Relaxed structures from a DFT study of these cases, among others:
- a bilayer of SnSSe (S-Sn-Se from the bottom) on PtSe2 in AbC AcB stacking; sites lettered from the bottom, anions in capitals, strained to a common lattice
- a bilayer of SnSSe (S-Sn-Se from the bottom) on PtSe2 in AbC BaC stacking; sites lettered from the bottom, anions in capitals, strained to a common lattice
- a bilayer of SnSSe (S-Sn-Se from the bottom) on PtSe2 midway between AbC AcB and AbC BaC stacking; sites lettered from the bottom, anions in capitals, strained to a common lattice
- a bilayer of SnSSe (S-Sn-Se from the bottom) on PtSe2 in AbC CbA stacking; sites lettered from the bottom, anions in capitals, strained to a common lattice
- a bilayer of SnSSe (S-Sn-Se from the bottom) on PtSe2 sliding from AbC AcB to AbC BaC stacking; sites lettered from the bottom, anions in capitals, strained to a common lattice
- a bilayer of SnSSe (S-Sn-Se from the bottom) on PtSe2 with its upper layer shifted 1/6 of the cell's long diagonal from AbC CbA stacking; sites lettered from the bottom, anions in capitals, strained to a common lattice
- a bilayer of SnSSe (S-Sn-Se from the bottom) on PtSe2 with its upper layer shifted 5/12 of the cell's long diagonal from AbC CbA stacking; sites lettered from the bottom, anions in capitals, strained to a common lattice
- a bilayer of SnSSe (S-Sn-Se from the bottom) on PtSe2 with its upper layer shifted 7/12 of the cell's long diagonal from AbC CbA stacking; sites lettered from the bottom, anions in capitals, strained to a common lattice

They can include metastable forms, forms that only their symmetry keeps from distorting, and reference structures, such as a clean host or a free molecule. Many lattices were held, and may come from another functional.

A free-standing sheet (1 Pt, 1 S, 3 Se and 1 Sn atoms), relaxed in r2SCAN+rVV10:
6
Lattice="3.2134 -1.8553 0 3.2134 1.8553 0 0 0 23" pbc="T T F"
Se 0 0 6.768
Pt 2.142 0 8.082
Se 4.285 0 9.396
S 4.285 0 13.167
Sn 2.142 0 14.625
Se 0 0 16.234

A free-standing sheet (1 Pt, 1 S, 3 Se and 1 Sn atoms), relaxed in r2SCAN+rVV10 with the layers' lateral shift held:
6
Lattice="3.2134 -1.8553 0 3.2134 1.8553 0 0 0 23" pbc="T T F"
Se 0.001 0 6.907
Pt 2.144 0 8.222
Se 4.282 0 9.535
S 5.362 0 13.027
Sn 3.211 0 14.485
Se 1.067 0 16.094

A free-standing sheet (1 Pt, 1 S, 3 Se and 1 Sn atoms), relaxed in r2SCAN+rVV10:
6
Lattice="3.2134 -1.8553 0 3.2134 1.8553 0 0 0 23" pbc="T T F"
Se 0 0 7.124
Pt 2.142 0 8.442
Se 4.285 0 9.75
S 0 0 12.811
Sn 4.285 0 14.268
Se 2.142 0 15.876

A free-standing sheet (1 Pt, 1 S, 3 Se and 1 Sn atoms), relaxed in r2SCAN+rVV10 with the layers' lateral shift held:
6
Lattice="3.2134 -1.8553 0 3.2134 1.8553 0 0 0 23" pbc="T T F"
Se 0 0 7.088
Pt 2.141 0 8.405
Se 4.286 0 9.714
S 0.537 0 12.847
Sn 4.82 0 14.304
Se 2.677 0 15.912

A free-standing sheet (1 Pt, 1 S, 3 Se and 1 Sn atoms), relaxed in r2SCAN+rVV10 with the layers' lateral shift held:
6
Lattice="3.2134 -1.8553 0 3.2134 1.8553 0 0 0 23" pbc="T T F"
Se 0.001 0 7.066
Pt 2.141 0 8.382
Se 4.285 0 9.693
S 1.079 0 12.869
Sn 5.353 0 14.327
Se 3.208 0 15.935

A free-standing sheet (1 Pt, 1 S, 3 Se and 1 Sn atoms), relaxed in r2SCAN+rVV10 with the layers' lateral shift held:
6
Lattice="3.2134 -1.8553 0 3.2134 1.8553 0 0 0 23" pbc="T T F"
Se 0.001 0 7.099
Pt 2.142 0 8.415
Se 4.284 0 9.727
S 1.616 0 12.835
Sn 5.888 0 14.293
Se 3.742 0 15.901

A free-standing sheet (1 Pt, 1 S, 3 Se and 1 Sn atoms), relaxed in r2SCAN+rVV10:
6
Lattice="3.2134 -1.8553 0 3.2134 1.8553 0 0 0 23" pbc="T T F"
Se 0 0 7.134
Pt 2.142 0 8.45
Se 4.285 0 9.761
S 2.142 0 12.801
Sn 0 0 14.259
Se 4.285 0 15.866

A free-standing sheet (1 Pt, 1 S, 3 Se and 1 Sn atoms), relaxed in r2SCAN+rVV10 with the layers' lateral shift held:
6
Lattice="3.2134 -1.8553 0 3.2134 1.8553 0 0 0 23" pbc="T T F"
Se 6.425 0 6.917
Pt 2.141 0 8.231
Se 4.287 0 9.545
S 3.202 0 13.017
Sn 1.075 0 14.476
Se 5.363 0 16.084

A free-standing sheet (1 Pt, 1 S, 3 Se and 1 Sn atoms), relaxed in rev-vdW-DF2:
6
Lattice="3.2339 -1.8671 0 3.2339 1.8671 0 0 0 23" pbc="T T F"
Se 0 0 6.805
Pt 2.156 0 8.123
Se 4.312 0 9.442
S 4.312 0 13.085
Sn 2.156 0 14.566
Se 0 0 16.198

A free-standing sheet (1 Pt, 1 S, 3 Se and 1 Sn atoms), relaxed in rev-vdW-DF2 with the layers' lateral shift held:
6
Lattice="3.2339 -1.8671 0 3.2339 1.8671 0 0 0 23" pbc="T T F"
Se 0.001 0 6.947
Pt 2.158 0 8.267
Se 4.309 0 9.584
S 5.398 0 12.943
Sn 3.231 0 14.424
Se 1.073 0 16.056

A free-standing sheet (1 Pt, 1 S, 3 Se and 1 Sn atoms), relaxed in rev-vdW-DF2:
6
Lattice="3.2339 -1.8671 0 3.2339 1.8671 0 0 0 23" pbc="T T F"
Se 0 0 7.183
Pt 2.156 0 8.508
Se 4.312 0 9.818
S 0 0 12.706
Sn 4.312 0 14.186
Se 2.156 0 15.817

A free-standing sheet (1 Pt, 1 S, 3 Se and 1 Sn atoms), relaxed in rev-vdW-DF2 with the layers' lateral shift held:
6
Lattice="3.2339 -1.8671 0 3.2339 1.8671 0 0 0 23" pbc="T T F"
Se 0 0 7.137
Pt 2.154 0 8.461
Se 4.314 0 9.773
S 0.543 0 12.752
Sn 4.85 0 14.232
Se 2.692 0 15.863

A free-standing sheet (1 Pt, 1 S, 3 Se and 1 Sn atoms), relaxed in rev-vdW-DF2 with the layers' lateral shift held:
6
Lattice="3.2339 -1.8671 0 3.2339 1.8671 0 0 0 23" pbc="T T F"
Se 0.001 0 7.114
Pt 2.154 0 8.437
Se 4.313 0 9.752
S 1.09 0 12.775
Sn 5.386 0 14.255
Se 3.225 0 15.886

A free-standing sheet (1 Pt, 1 S, 3 Se and 1 Sn atoms), relaxed in rev-vdW-DF2 with the layers' lateral shift held:
6
Lattice="3.2339 -1.8671 0 3.2339 1.8671 0 0 0 23" pbc="T T F"
Se 0.001 0 7.146
Pt 2.156 0 8.468
Se 4.311 0 9.784
S 1.631 0 12.743
Sn 5.925 0 14.224
Se 3.763 0 15.854

A free-standing sheet (1 Pt, 1 S, 3 Se and 1 Sn atoms), relaxed in rev-vdW-DF2:
6
Lattice="3.2339 -1.8671 0 3.2339 1.8671 0 0 0 23" pbc="T T F"
Se 0 0 7.179
Pt 2.156 0 8.501
Se 4.312 0 9.818
S 2.156 0 12.71
Sn 0 0 14.19
Se 4.312 0 15.82

A free-standing sheet (1 Pt, 1 S, 3 Se and 1 Sn atoms), relaxed in rev-vdW-DF2 with the layers' lateral shift held:
6
Lattice="3.2339 -1.8671 0 3.2339 1.8671 0 0 0 23" pbc="T T F"
Se 6.467 0 6.958
Pt 2.155 0 8.278
Se 4.314 0 9.596
S 3.219 0 12.931
Sn 1.083 0 14.412
Se 5.4 0 16.044

A free-standing sheet (1 Pt, 1 S, 3 Se and 1 Sn atoms), relaxed in optB86b-vdW:
6
Lattice="3.2297 -1.8647 0 3.2297 1.8647 0 0 0 23" pbc="T T F"
Se 0 0 6.803
Pt 2.153 0 8.123
Se 4.306 0 9.444
S 4.306 0 13.087
Sn 2.153 0 14.568
Se 0 0 16.2

A free-standing sheet (1 Pt, 1 S, 3 Se and 1 Sn atoms), relaxed in optB86b-vdW with the layers' lateral shift held:
6
Lattice="3.2297 -1.8647 0 3.2297 1.8647 0 0 0 23" pbc="T T F"
Se 0.001 0 6.943
Pt 2.155 0 8.264
Se 4.303 0 9.583
S 5.391 0 12.947
Sn 3.227 0 14.428
Se 1.071 0 16.059

A free-standing sheet (1 Pt, 1 S, 3 Se and 1 Sn atoms), relaxed in optB86b-vdW:
6
Lattice="3.2297 -1.8647 0 3.2297 1.8647 0 0 0 23" pbc="T T F"
Se 0 0 7.175
Pt 2.153 0 8.501
Se 4.306 0 9.814
S 0 0 12.715
Sn 4.306 0 14.195
Se 2.153 0 15.825

A free-standing sheet (1 Pt, 1 S, 3 Se and 1 Sn atoms), relaxed in optB86b-vdW with the layers' lateral shift held:
6
Lattice="3.2297 -1.8647 0 3.2297 1.8647 0 0 0 23" pbc="T T F"
Se 0 0 7.13
Pt 2.151 0 8.455
Se 4.308 0 9.77
S 0.542 0 12.76
Sn 4.844 0 14.239
Se 2.689 0 15.87

A free-standing sheet (1 Pt, 1 S, 3 Se and 1 Sn atoms), relaxed in optB86b-vdW with the layers' lateral shift held:
6
Lattice="3.2297 -1.8647 0 3.2297 1.8647 0 0 0 23" pbc="T T F"
Se 0.001 0 7.109
Pt 2.152 0 8.433
Se 4.307 0 9.749
S 1.088 0 12.781
Sn 5.379 0 14.261
Se 3.221 0 15.892

A free-standing sheet (1 Pt, 1 S, 3 Se and 1 Sn atoms), relaxed in optB86b-vdW with the layers' lateral shift held:
6
Lattice="3.2297 -1.8647 0 3.2297 1.8647 0 0 0 23" pbc="T T F"
Se 0.001 0 7.139
Pt 2.153 0 8.463
Se 4.306 0 9.781
S 1.628 0 12.751
Sn 5.917 0 14.231
Se 3.759 0 15.861

A free-standing sheet (1 Pt, 1 S, 3 Se and 1 Sn atoms), relaxed in optB86b-vdW:
6
Lattice="3.2297 -1.8647 0 3.2297 1.8647 0 0 0 23" pbc="T T F"
Se 0 0 7.173
Pt 2.153 0 8.497
Se 4.306 0 9.816
S 2.153 0 12.717
Sn 0 0 14.196
Se 4.306 0 15.826

A free-standing sheet (1 Pt, 1 S, 3 Se and 1 Sn atoms), relaxed in optB86b-vdW with the layers' lateral shift held:
6
Lattice="3.2297 -1.8647 0 3.2297 1.8647 0 0 0 23" pbc="T T F"
Se 6.458 0 6.954
Pt 2.152 0 8.276
Se 4.309 0 9.595
S 3.215 0 12.935
Sn 1.081 0 14.416
Se 5.393 0 16.048

A free-standing sheet (1 Pt, 1 S, 3 Se and 1 Sn atoms), relaxed in LDA:
6
Lattice="3.193 -1.8435 0 3.193 1.8435 0 0 0 23" pbc="T T F"
Se 0 0 6.889
Pt 2.129 0 8.18
Se 4.257 0 9.471
S 4.257 0 13.046
Sn 2.129 0 14.507
Se 0 0 16.114

A free-standing sheet (1 Pt, 1 S, 3 Se and 1 Sn atoms), relaxed in LDA with the layers' lateral shift held:
6
Lattice="3.193 -1.8435 0 3.193 1.8435 0 0 0 23" pbc="T T F"
Se 0 0 7.035
Pt 2.13 0 8.327
Se 4.256 0 9.617
S 5.327 0 12.9
Sn 3.191 0 14.361
Se 1.061 0 15.967

A free-standing sheet (1 Pt, 1 S, 3 Se and 1 Sn atoms), relaxed in LDA:
6
Lattice="3.193 -1.8435 0 3.193 1.8435 0 0 0 23" pbc="T T F"
Se 0 0 7.339
Pt 2.129 0 8.639
Se 4.257 0 9.92
S 0 0 12.592
Sn 4.257 0 14.056
Se 2.129 0 15.66

A free-standing sheet (1 Pt, 1 S, 3 Se and 1 Sn atoms), relaxed in LDA with the layers' lateral shift held:
6
Lattice="3.193 -1.8435 0 3.193 1.8435 0 0 0 23" pbc="T T F"
Se 0.001 0 7.272
Pt 2.126 0 8.569
Se 4.259 0 9.853
S 0.539 0 12.661
Sn 4.788 0 14.123
Se 2.656 0 15.728

A free-standing sheet (1 Pt, 1 S, 3 Se and 1 Sn atoms), relaxed in LDA with the layers' lateral shift held:
6
Lattice="3.193 -1.8435 0 3.193 1.8435 0 0 0 23" pbc="T T F"
Se 0.001 0 7.241
Pt 2.127 0 8.536
Se 4.258 0 9.823
S 1.079 0 12.692
Sn 5.318 0 14.154
Se 3.182 0 15.759

A free-standing sheet (1 Pt, 1 S, 3 Se and 1 Sn atoms), relaxed in LDA with the layers' lateral shift held:
6
Lattice="3.193 -1.8435 0 3.193 1.8435 0 0 0 23" pbc="T T F"
Se 0.001 0 7.271
Pt 2.128 0 8.565
Se 4.257 0 9.855
S 1.612 0 12.662
Sn 5.849 0 14.124
Se 3.714 0 15.729

A free-standing sheet (1 Pt, 1 S, 3 Se and 1 Sn atoms), relaxed in LDA:
6
Lattice="3.193 -1.8435 0 3.193 1.8435 0 0 0 23" pbc="T T F"
Se 0 0 7.303
Pt 2.129 0 8.597
Se 4.257 0 9.888
S 2.129 0 12.631
Sn 0 0 14.092
Se 4.257 0 15.696

A free-standing sheet (1 Pt, 1 S, 3 Se and 1 Sn atoms), relaxed in LDA with the layers' lateral shift held:
6
Lattice="3.193 -1.8435 0 3.193 1.8435 0 0 0 23" pbc="T T F"
Se 0 0 7.054
Pt 2.128 0 8.346
Se 4.259 0 9.636
S 3.179 0 12.88
Sn 1.069 0 14.342
Se 5.331 0 15.948

A free-standing sheet (1 Pt, 1 S, 3 Se and 1 Sn atoms), relaxed in r2SCAN+rVV10 with the layers' lateral shift held:
6
Lattice="3.2134 -1.8553 0 3.2134 1.8553 0 0 0 23" pbc="T T F"
Se 3.214 1.854 7.001
Pt 2.141 -0.002 8.317
Se 4.285 0.003 9.629
S 1.077 0.452 12.933
Sn 5.354 0.468 14.391
Se 3.21 0.472 15.999
